DFT results

| Compound | Symmetry | Case | Theory | Remark | Result |
|---|---|---|---|---|---|
| (2,4-dimethylpentadienyl)(ethylcyclopentadienyl)ruthenium adsorbed on bare RuO2(110) | - | molecular adsorption, coverage 0.85 nm⁻² | r2SCAN+rVV10 | this method missed its lab check; the slab's magnetism is unchecked; the slab's magnetism is probably much exaggerated | adsorption energy E_ads (negative = exothermic) -1.95 eV |
| oxidative-addition pathway from Ir(acac)(CO)2 + Si2H6 to Ir(SiH3)2(acac)(CO)2 in the gas phase | - | acac: acetylacetonate | ωB97X-D3(BJ) | - | Hirshfeld charge on Ir in the product 0.10 e |
| Ge–Si bond cleavage in Ge(SiH3)F2-SiH3 (a cluster model of SiGe) by OH⁻ in aqueous solution | - | 3 extra explicit H2O, [etchant] = 1 M, associative pathway | r2SCAN-D4/SMD//B3LYP-D4 | this method missed its lab check; the change with temperature is unreliable; ωB97M-V's barriers for Ge and SiGe are far above those from measured etch rates | per-bond log10 TST rate (rate in s⁻¹) for 1 M etchant at T = 80 °C -3.2 |
| O(2×2)/Ru(0001) surface with hcp-site O at 1/4 ML coverage | - | surface Ru atom (bonded to O and 9 Ru, and to N of the adsorbate; 1.1 Å below the adsorbate-free surface's top heavy atom; one of 2 alike) beside reacted NF3 (split into FN (on Ru) and 2 × F (on Ru)), adsorbed at an areal density of 0.99/nm² | PBEsol ΔSCF on r2SCAN+rVV10 geometries | its lab check passed, but had no case like this; other products may be lower | binding energy Eb of the ruthenium 3d5/2 level with respect to the Fermi energy after calibration to one experimental line 280.26 eV; Ru 3d5/2 chemical shift referenced to the substrate's own Ru 3d5/2 line 0.27 eV |
| Li3Sn4Zn2 | P63/mmc | cell and coordinates from the r²SCAN meta-GGA | r2SCAN + Boltzmann transport with a constant relaxation time | this method missed its lab check on Hall coefficients for a constant mean free path | ordinary low-field Hall coefficient RH for B ∥ a at 295 K (negative for electrons) 16.1 ×10⁻¹⁰ m³/C; low-field ordinary Hall coefficient RH at 295 K for B ∥ c 14.4 ×10⁻¹⁰ m³/C; orientationally averaged weak-field ordinary Hall coefficient at 295 K 15.5 ×10⁻¹⁰ m³/C |
| transition state of the gas-phase oxidative addition Mo(CH2CHCH2)Cp(CO) + Si2H6 → Mo(CH2CHCH2)(SiH3)2Cp(CO) | - | singlet pathway, elementary step 1 of 2 | ωB97X-D3(BJ) | - | d(Si–Si) of the breaking bond 2.35 angstrom; Mayer bond index of the scissile Si–Si bond 0.88; internuclear distance R(Mo–Si) for the shorter bond formed on going from reactants to products 3.08 angstrom; MBO of the shorter Mo–Si bond formed by the reaction 0.19; molybdenum–silicon distance of the longer bond formed during the reaction 3.25 angstrom; bond order from Mayer analysis of the longer Mo–Si bond formed on going from reactants to products 0.14 |
| the aqueous reaction H8N4Si2 (SMILES N[Si]1(N)N[SiH2]N1) + H3PO4 → Si(NH2)2(NHSiH2NH2)(OP(O)(OH)2) | - | undissociated molecules at 1 mol/L in pure water, no explicit solvent | ωB97M-V/C-PCM//B3LYP-D4 | checked against only a few measurements | free energy of reaction ΔGr (T = 25 °C) -116.9 kJ mol⁻¹ |
| InGaZnO4 (amorphous) | - | O atom (bonded to 1 In, 1 Ga and 2 Zn; 3.89 Å from the defect) at interstitial H (charge +1; as a hydroxyl; nearest metals Zn at 2.4 Å, In at 2.7 Å, In at 2.9 Å, Zn at 2.9 Å and In at 2.9 Å) | r²SCAN | such values missed their lab check; a learned potential made the glass; includes a lasting rearrangement of the glass | C_Q (e²qQ/h) of ¹⁷O -2.75 MHz; electric-field-gradient (EFG) asymmetry η 0.15 |
| amorphous SiO2 with an OH coverage of 4.1 nm⁻² | - | etch step (*O)2SiF(OH) + HF(g) + HF(g) → (*O)SiF2(OH) + *OH + HF(g) (HF breaking the Si-O back bond, with a second HF as the proton's relay), four-coordinate silicon site, initial bond distances 1.59 Å to fluorine and 1.59, 1.61 and 1.63 Å to oxygen, 1.45 nm² cell | transition-state theory on ωB97M-V//r2SCAN+rVV10 | r2SCAN+rVV10 missed its lab check on barriers; one patch of a glass that a learned potential made; one site of one small amorphous model; the reference surface relaxed to a lower form; the surface is metastable, as it has a lower form | log10 k_ads→TS (s⁻¹) at 25 °C, adsorbed state as reactant -3.4; log10 k_ads→TS (s⁻¹) at 250 °C, adsorbed state as reactant 2.9; log10 k_ads→TS (s⁻¹) at 600 °C, adsorbed state as reactant 6.2 |
| asymmetric 61.9° grain boundary (1 -5 5)/(-7 -1 1) (Σ17) in fcc Ag | - | - | LAK + Landauer transport | the same calculation in r2SCAN missed its lab check | RA 0.145 fΩ m²; mean reflection coefficient for electrons arriving from the (1 -5 5) grain 13.2 %; mean reflection coefficient for electrons arriving from the (-7 -1 1) grain 9.62 %; specific Landauer conductance (per unit area) 0.7853 ×10¹⁵ S/m² |
| Ga-doped tetragonal (P42/nmc) Hf0.5Zr0.5O2 with Ga on 12.5% of cation sites and compensating vacancies on 3.12% of O sites | - | +2% biaxial strain relative to the polar phase's (001) plane, lowest-energy orientation for this phase, one Hf14Zr14Ga4O62 SQS cell | r2SCAN+rVV10 | the tetragonal cell is distorted, and is tetragonal only on average | effective coordination number of oxygen 3.0; average bond length lav of O 2.096 angstrom |
| V_O defect in the interface region of a-Al2O3 on a-InGaZnO4 | - | 0.4 Å into the amorphous Al2O3 from interface 2, total charge +1, reaction: H in the O vacancy → the vacancy + H on a nearby anion | r²SCAN | one path at one site in one model; the products have a lower arrangement; only H's modes are counted; not checked against measurements | ΔZPE of the forward barrier for H -0.077 eV; ΔZPE of the forward barrier for D -0.055 eV; change in reverse barrier height due to zero-point energy, H case -0.168 eV; ΔZPE of the reverse barrier with deuterium -0.119 eV; reaction-energy shift from zero-point motion for ¹H 0.091 eV; ΔZPE of reaction for D 0.064 eV |
| anatase polymorph of TiO2 with 1 O-site vacancy and substitution of 1 Ti by Ca per 16 formula units | - | lowest-energy configuration found, zero stress, space group Pm, axes of the ideal anatase cell with a ≤ b | LDA | the same calculation in PBEsol on the r2SCAN+rVV10 structure missed its lab check; functionals give different space groups | optical dielectric constant along the a axis 6.18; ε∞ along b 6.47; electronic (ion-clamped) permittivity along c 5.89 |
| Al in place of one Si atom 0.7 Å below the Si/Ti-terminated TiSi(210) surface | - | axes b < c < a | BEEF-vdW on rescaled rev-vdW-DF2 geometries | the same calculation in rev-vdW-DF2 missed its lab check on pure metals | ΔE_sub (Al from Al(s), Si to Si(s)) 1.04 eV; segregation energy relative to the equivalent site 5.0 Å below the surface (negative if this site is favored) 0.12 eV |
| amorphous In-Ga-Zn oxide (In:Ga:Zn = 3:2:1) | - | In atom (neighbours O at 2.11, 2.13, 2.15, 2.21, 2.22 and 2.37 Å; nearest metal Ga at 3.05 Å; 4.21 Å from the defect) at interstitial H (charge 0; as H on metal; nearest metals Zn at 1.7 Å, Ga at 2.5 Å, In at 2.8 Å, Ga at 2.9 Å and In at 2.9 Å) | HSE06 on r2SCAN geometries | a learned potential made the glass; this method's Ga and In couplings were 30 to 70% too small in two measured radicals; the isotropic part lacks core polarization; this form is never the stable one in HSE06 | isotropic part of the ¹¹⁵In hyperfine tensor -56.5 MHz; principal ¹¹⁵In hyperfine coupling constant of least magnitude -54.6 MHz; intermediate-magnitude principal value of the ¹¹⁵In hyperfine tensor -57.2 MHz; ¹¹⁵In A-tensor principal value (largest by absolute value) -57.8 MHz |
| hydroxylated monoclinic HfO2(-111), with 2.3 terminal OH and 2.3 bridging OH per nm² | - | Hf atom (in C9H24HfN3; bonded to 3 N, and to 2 O of the surface) of the adsorbed product of the step O-H* + Hf(NEtMe)4 → O-Hf(NEtMe)3* + HNEtMe, coverage 0.76 per nm² | r2SCAN ΔSCF on r2SCAN+rVV10 geometries | its lab check passed, but had no case like this; the product may have lower forms; less sure for a transition metal in a compound | Hf 4f7/2 chemical shift referenced to the substrate's own Hf 4f7/2 line -0.70 eV; initial-state contribution to the Hf 4f7/2 core-level shift relative to the substrate peak -0.67 eV; final-state component of the Hf 4f7/2 CLS (referenced to the substrate line) -0.03 eV |